Calculated properties

[rev-vdW-DF2] reaction Co(acac)2* + H* → Co(acac)* + Hacac* on Si-terminated CoSi2(111) precovered with 8.1 H per nm², 1.49 nm² cell, Hacac: acetylacetone (enol), acac: acetylacetonate (remark: this method missed its lab check on clean surfaces' barriers; the layer has a lower arrangement that the search missed; the barrier may be too high, as the path starts above the reactants' lowest state; DFT didn't follow the whole path): activation barrier from the separately adsorbed reactants = 1.20 eV
[rev-vdW-DF2] unfunctionalized RuAl(110), ordered monolayer of the phosphonic acid C11H25O3P (R-PO(OH)2 → RPO3H* + ½ H2, R = undecyl), 3.19 molecules per nm², 2 per cell (remark: this kind of calculation missed its lab check; r2SCAN+rVV10's magnetism here may be an artefact; such changes were mostly too negative): change in work function on coating = -1.48 eV
[optB88-vdW//rev-vdW-DF2] MoCl5* → MoCl4* + Cl* on Si-terminated Mo3Si(110) with 8.9 Si/nm² preadsorbed, 1.35 nm² cell (remark: this method puts whole depositions too far uphill; it may split as it lands): reaction energy (each species adsorbed separately) = -0.33 eV
[PBE0-D3(BJ)/SMD//B3LYP-D4] aqueous oxidation of the Si-Si bond of SiF3-SiH2BH3⁻ (a cluster model of boron-doped silicon) by H2O2, 3 further explicit waters, etchant at 1 mol/L, multistep oxidation (remark: this method missed its lab check; in ωB97M-V/SMD it lies below a neighboring minimum, so is no barrier from that side): Gibbs energy of the first transition state relative to the separated reactants (Si-O forms and H transfer, 25 °C) = 48.6 kJ/mol
[HSE06 on r2SCAN+rVV10 geometries] polar orthorhombic (Pca21) Hf0.5Zr0.5O2 with Er on 6.25% of the cation sites and compensating vacancies on 1.56% of the O sites, (001) film at 0% biaxial strain, one quasi-random Hf15Zr15Er2O63 cell, uniform polarization reversal with the polar and spacer layers swapping roles (remark: not checked against measurements): switching barrier = 47.2 meV per formula unit
[HSE06-D3(BJ)//r2SCAN+rVV10] fluorinated (110) surface of rutile SnO2 bearing 9.3 F atoms per nm², reaction Sn* + 4 F* + NH3(g) → Sn vacancy + SnF4(NH3)(g) at a top Sn atom (originally bonded to 5 O and 1 F), 1.29 nm² cell (remark: not checked against measurements; sensitive to the slab's thickness): overall reaction energy per atom removed = 4.46 eV
[PBEsol ΔSCF on r2SCAN+rVV10 geometries] Ru(0001)-p(2×2)-O (θ = 1/4, hcp sites), N atom (bonded to O and Co) of intact adsorbed Co(CO)3(NO), coverage 0.99 per nm² (remark: not checked against measurements): core-level N 1s binding-energy shift (relative to N bonded to O and Co in gaseous Co(CO)3(NO), after adding the adsorbate-free surface's work function) = -2.84 eV
[r²SCAN] V_Si near the SiO2/4H-SiC(1-100) interface, 0.2 Å into the 4H-SiC from interface 2, at a site bonded to 3 C + 1 O (remark: one site in one model; a broken-symmetry spin state; the same calculation in HSE06 missed its lab check): effective correlation energy U (charge -2) = 0.97 eV
[HSE] O vacancy plus Cl close to the interface between SiO2 and a polar face of GaN, 0.7 Å into the amorphous SiO2 from interface 1, the Ga face, (0001), of GaN against SiO2 (remark: one site in one model): net spin moment (charge state -1) = 0.00 μB, length of the Cl atom's shortest bond, to Si (charge state -1) = 2.189 Å, intrinsic atomic orbital (IAO) charge of the Cl atom (charge state -1) = -0.10 e
[HSE] Ge4Se3S (P-1, #2), scandium substituting for germanium, an ordered alloy, on the 2i site with 1 S + 2 Se neighbours at a mean 2.53 Å, with the pure elements as reservoirs (remark: a hybrid suits this metal reservoir poorly; not checked against measurements): formation energy with Fermi level in mid gap = -2.95 eV, most stable charge with Fermi level in mid gap = 1 e, formation energy with Fermi level at valence band top (charge +1) = -3.68 eV, formation energy with Fermi level at valence band top (charge 0) = -2.44 eV
[ωB97M-V//r2SCAN+rVV10] Cl-covered monoclinic HfO2(-111), 9.2 Cl atoms/nm², reaction Hf(acnac)2* + Cl* + Hacnac(g) → Hf(acnac)3* + HCl(g) (acnac = 4-iminopent-2-en-2-olate) at a top Hf atom (originally bonded to 4 O and 3 Cl), 1.31 nm² cell (remark: not checked against measurements; includes the strain of a crowded layer; may include a rearrangement of the surface): reaction energy of the ligand's uptake = 0.23 eV
[PBEsol (partly with r2SCAN force constants) + T-matrix and Boltzmann transport] gallium(III) antimonide, vacancy on the Ga sublattice, charge -3, no free-carrier scattering, 1e20 defects/cm³ (remark: the same calculation in r2SCAN missed its lab check on dopants that give free carriers; the defect's scattering is probably a little low; from a small supercell, whose images affect the defect strongly; the host's gap nearly or wholly closes in this functional; a lower structure may have been missed; this charge state may not be the stable one): reduction of the lattice thermal conductivity at 300 K = 64 %, added thermal resistivity at 300 K = 59 m K/kW
[r2SCAN+rVV10] F at the S position paired with a vacancy of S across the layer in a free-standing 2H-WS2 monolayer (remark: the same atoms are lower as another defect; a lower bound, as the guest's own compounds aren't counted; not checked against measurements): formation energy when neutral (W-rich, with F from F2 gas) = 0.08 eV, formation energy when neutral (S-rich, with F from F2 gas) = 2.62 eV
[PBEsol on rescaled r2SCAN geometries] titanium (P63/mmc, #194), freestanding nanowire (growth direction [10-10], diameter 0.59 nm), 8 atoms per repeat (remark: this method missed its lab check on elements' work functions; partly reconstructed from the ideal cut): work function = 3.37 eV
[r²SCAN] gallium mononitride, calcium–zinc complex (Ca_Ga–Zn_Ga), in its lowest form at each charge (remark: not checked against measurements): relaxation volume (charge -1, Fermi level at the valence band top) = 11.9 Å³, relaxation volume (charge -1, Fermi level at the conduction band bottom) = 6.2 Å³, slope of the formation energy with tensile biaxial strain in the (001) plane (charge -1, Fermi level at the valence band top) = -247 meV/%, slope of the formation energy with tensile strain under uniaxial stress along [100] (charge -1, Fermi level at the valence band top, minimum over orientations) = -84 meV/%, slope of the formation energy with tensile strain under uniaxial stress along [100] (charge -1, Fermi level at the valence band top, maximum over orientations) = -83 meV/%
[ωB97X-D3(BJ)] the gas-phase ligand exchange SiH2I2 + SnCl4 → SiHClI2 + SnHCl3: Si-H distance (reacting bond in the first reactant) = 1.48 Å, Si-H Mayer bond order (reacting bond in the first reactant) = 0.94, Hirshfeld charge on the Si in the first reactant = 0.24 e, Sn-Cl distance (reacting bond in the second reactant) = 2.28 Å, Sn-Cl Mayer bond order (reacting bond in the second reactant) = 1.04, Hirshfeld charge on the Sn in the second reactant = 0.56 e
[DD-r2SCAN] 2H-MoS2 (P63/mmc), Ti on Mo's site, net spin 1 μB at charge -1 and 0 μB at charge -2 (remark: an unsure charge correction; such values missed their lab check): relaxation energy (charge -1, from the geometry of charge -2) = 0.02 eV, Huang Rhys factor (charge -1, from the geometry of charge -2) = 0.59, effective phonon energy (charge -1, along the -1/-2 configuration coordinate) = 28 meV, relaxation energy (charge -2, from the geometry of charge -1) = 0.02 eV, Huang Rhys factor (charge -2, from the geometry of charge -1) = 0.58, effective phonon energy (charge -2, along the -1/-2 configuration coordinate) = 28 meV
[rev-vdW-DF2] RhCl(PF3)2 on Rh(211) with 11.2 preadsorbed B atoms per nm², 1.78 nm² cell (remark: this method missed its lab check on clean surfaces; the surface itself rearranges; a bond is so stretched that an adsorbate may be little more than its pieces; it may split as it lands; an adsorbed state may be short-lived; the clean surface was searched harder than the layer): change in adsorption energy from the clean surface (positive if weaker) = 0.16 eV
[PBE0-D3(BJ) on r2SCAN+rVV10 geometries] non-crystalline La2Si2O7, reaction Si-O + HF → Si-F + H-O of one molecule with one Si-O bond, at one 1.66 Å bond picked as typical, with the attacked Si bonded to 4 O, and the leaving O to 2 Si at an angle of 118° to the bond (remark: the same calculation in r2SCAN+rVV10 missed its lab check on reaction energies; a learned potential made the glass; other bonds change too; the search is unsure in glasses with a metal; the attacked bond doesn't fully break): reaction energy (from the free gas and the empty glass, negative if favourable) = 0.70 eV
[r²SCAN] nickel disilicide (Fm-3m, #225), molybdenum in an interstitial position (remark: not checked against measurements): solution energy (against bulk Mo) = 0.32 eV
[r²SCAN] zinc-blende ZnSe (F-43m), Se on Zn's site, net spin 0 μB at charge +2 and 1 μB at charge +1 (remark: one charge would lose its carrier to a band; this method missed its lab check): transition level above valence band (+2/+1) = -0.09 eV, transition level below conduction band (+2/+1) = 1.96 eV
[HSE] aluminium nitride, aluminum antisite on the nitrogen site, net spin 1 μB at charge +3 and 0 μB at charge +2, in a metastable form at charge +2 (remark: one charge is never the lowest (negative U)): mass-weighted displacement ΔQ between the charge states (+3/+2) = 1.74 amu^½ Å, largest displacement of an atom between the charge states (+3/+2) = 0.16 Å
[r²SCAN] amorphous In-Ga-Zn oxide (In:Ga:Zn = 3:2:1), In atom (bonded to 5 O; 2.92 Å from the defect) at an O vacancy holding two H (charge 0; as two H on metals; the missing O was bonded to 3 In and 1 Ga; nearest metals In at 2.1 Å, Ga at 2.2 Å, In at 2.4 Å, In at 2.4 Å and Ga at 3.7 Å) (remark: such values missed their lab check, which had only other elements; a learned potential made the glass; the sign means little, as η is near 1): quadrupole coupling C_Q of ¹¹⁵In = 189 MHz, field-gradient asymmetry η = 0.95
[r²SCAN] amorphous Ga-Zn oxide (Ga:Zn = 1:1), O atom (bonded to 1 Ga and 2 Zn; 3.09 Å from the defect) at interstitial H (charge -1; as H on metal; nearest metals Zn at 1.6 Å, Zn at 1.8 Å, Ga at 2.8 Å, Zn at 2.9 Å and Zn at 2.9 Å) (remark: not checked against measurements; a learned potential made the glass; usually not the lowest form at this charge; without the cell's charged background, about 0.2 eV higher per unit of positive charge; with the core hole its sign may differ): initial-state O 1s binding-energy shift (relative to its element's mean in the defect-free film) = -0.31 eV, initial-state O 1s binding-energy shift (relative to the same atom without the defect) = -0.10 eV
[harmonic transition-state theory on r2SCAN+rVV10//rev-vdW-DF2] the reaction WO2Cl2* → WO2Cl* + Cl* on Si-terminated tetragonal WSi2(112) precovered with 18.5 W per nm², 1.24 nm² cell (remark: the same calculation in rev-vdW-DF2 missed its lab check on clean surfaces' barriers; the surface itself rearranges; an adsorbed state may be short-lived; it may split as it lands; the layer is metastable; may be too fast, as any rise to the separated fragments isn't counted): log10 of the forward rate constant in s⁻¹ (200 °C) = 8.1, log10 of the forward rate constant in s⁻¹ (300 °C) = 8.9, log10 of the forward rate constant in s⁻¹ (400 °C) = 9.5
[DD-RSH-CAM] Al4Sb3As (P-43m, #215), titanium in an interstitial position, an ordered alloy (remark: a lower state may be missing; spin-orbit coupling matters here, and is left out; less sure for a partly filled d or f shell; this method missed its lab check): transition level above valence band (+2/+1) = 0.63 eV, transition level below conduction band (+2/+1) = 0.85 eV
[LAK on r2SCAN geometries] amorphous oxide of In and Ga in the atomic ratio 1:2, O atom (bonded to 1 In and 3 Ga; 3.91 Å from the defect) at interstitial H (charge -1; as H on metal; nearest metals In at 1.8 Å, Ga at 1.9 Å, Ga at 2.6 Å, In at 2.7 Å and Ga at 3.2 Å) (remark: such values missed their lab check; a learned potential made the glass; usually not the lowest form at this charge): quadrupole coupling C_Q of ¹⁷O = 1.39 MHz
[r²SCAN] In_Al near the a-Al2O3/a-InGaZnO4 interface, 0.4 Å into the amorphous Al2O3 from interface 2, at a site bonded to 4 O (remark: one site in one model; shallow levels aren't counted): stable charge across the gap of amorphous InGaZnO4 = 0.00 e
[PBEsol ΔSCF on r2SCAN+rVV10 geometries] α-cristobalite SiO2(101) with 4.9 Q³ silanols/nm², N atom (in C8H21HfN2S; bonded to 2 C and Hf; one of 2 alike) of the adsorbed product of the step O-Hf(NEt2)3* + H2S → O-Hf(NEt2)2(SH)* + HNEt2 (earlier: Hf(NEt2)4 binds at O-H and loses NEt2 as HNEt2), coverage 0.61 per nm² (remark: not checked against measurements; the product may have lower forms): core-level N 1s binding-energy shift (relative to N bonded to 2 C and Hf in gaseous Hf(NEt2)4) = 0.06 eV
[HSE06 (relaxed in HSE06)] fluorine incorporated in place of oxygen in an amorphous Ga-Zn-O network (Ga-to-Zn ratio of 1 to 5), mean over sites (remark: a learned potential made the glass; not checked against measurements; a lower hop is often missed; one hop doesn't show how mobile it is): lowest single-hop barrier (charge +1, F moves to another place) = 1.37 eV
[r2SCAN molecular dynamics] AlF3, recoiling F atom, α-AlF3 structure, bonded to 2 Al, 176-atom cell at 0 K, kicked about 3° off the line of one of its bonds, away from that neighbour, 29° from pointing at a bonded neighbour, 57° from the c axis, on a line that passes 0.8 Å from the F atom 5.0 Å ahead (remark: not checked against measurements): energy stored in the relaxed damage (after a recoil of 39.1 eV) = 5.36 eV, energy stored in the relaxed damage (after a recoil of 42.8 eV) = 5.53 eV
[r2SCAN with semicore states] amorphous oxide of In and Zn in the atomic ratio 2:1, In atom (bonded to 5 O at 2.05 to 2.31 Å), defect-free, quenched sample 8 (remark: such values missed their lab check, which had only other elements; a learned potential made the glass): quadrupole coupling C_Q of ¹¹⁵In = 252 MHz